Calculated properties

| Compound | Space group | Case | Method | Result |
|---|---|---|---|---|
| AlGa5N3As3 | #8 | lattice fixed to that of Ga5AlN3P3 | GGA-PBEsol | mean NN distance 2.066 Å; average As-site bond length (4 nearest neighbors) 2.338 Å |
| CaBAsO5 | #152 | lattice fixed to that of CaBPO5 | r²SCAN0 | theoretical VBM–CBM gap 6.5 eV |
| C8H20AsLiO4 | #15 | 3 GPa | HSE06+D3(BJ) | theoretical VBM–CBM gap 1.1 eV |
| Co3SiGe2 | #164 | - | GGA-PBEsol | electronic DOS in a window of about ±0.2 eV centered on the Fermi energy 0.889 states/eV per atom; spin polarization near the Fermi level -56.37 %; largest on-site spin moment 0.627 μ_B; MAE (positive for easy axis) -0.003 meV/atom; uniaxial magnetocrystalline anisotropy constant K_u (positive for easy axis) -0.048 MJ/m³; orbital contribution to the magnetic moment of the most magnetic element 0.023 μ_B |
| TiHf3C3N | #38 | - | BEEF-vdW | atomic volume 12 Å³/atom |
| ZnNa2SiSe4 | #82 | - | r²SCAN | theoretical direct band gap 2.881 eV |
| CoTi7 | #229 | - | r²SCAN+rVV10 | electronic DOS in a window of about ±0.2 eV centered on the Fermi energy 1.780 states/eV per atom |
| AlW2C | #194 | - | vdW-DF3-opt1 | electronic DOS in a window of about ±0.2 eV centered on the Fermi energy 0.635 states/eV per atom |
| CuF3 | C2/m | +4.5% shear strain between [010] and [001] | r²SCAN+D3(BJ) | photon energy at which the absorption coefficient reaches 10 μm⁻¹ 2.156 eV; reflectance at 589 nm 20.60 %; refractive index at 589 nm 2.590; k (589 nm) 0.400; refractive index at 193 nm 0.580; k (193 nm) 0.199 |
| Ga2Co2Yb | #139 | -1% equibiaxial strain in (001) | r²SCAN | theoretical VBM–CBM gap 0.0 eV |
| VMnSe3 | #11 | - | rVV10 | lattice parameter a 6.857 Å; unit-cell parameter b 3.453 Å; c lattice constant 9.152 Å; ρ_calc 5.626 g/cm^3; mean NN distance 2.483 Å; angle β between the conventional lattice vectors a and c 111.0 ° |
| ZnCd6MgS8 | #111 | 4 GPa | r²SCAN | conduction-band effective mass 0.19 m_0 |